With r2SCAN+rVV10, we obtain for the S_O defect near the amorphous HfO2/1L MoS2 interface (distance to interface 2 = 1.4 Å, in a-HfO2, Hf coordination number 4) (remark: one site in one model; includes a wider rearrangement of the stack; not converged with the cell's size; the same calculation in HSE06 missed its lab check) a defect level (+2/0) above the valence band edge of monolayer MoS2 of 1.05 eV.

With TASK, we obtain for an O vacancy with added NH near the interface of amorphous Al2O3 on monolayer MoS2 (1.5 Å into the amorphous Al2O3 from interface 1) (remark: one site in one model; one charge is only metastable; the glass itself may hold the carrier; the same calculation in HSE06 missed its lab check) a defect level (+1/0) above the valence band edge of monolayer MoS2 of -0.15 eV.

With HISS, we obtain for interstitial hydrogen close to the interface of a-SiO2 on 1L MoS2 (amorphous SiO2 layer, 7.7 Å away from interface 2, bonded to 1 oxygen when the charge is +1 and to 1 silicon when it is -1) (remark: one site in one model; a metastable level in HSE06; the same calculation in HSE06 missed its lab check) a defect level (0/-1) above the valence band edge of monolayer MoS2 of 1.57 eV.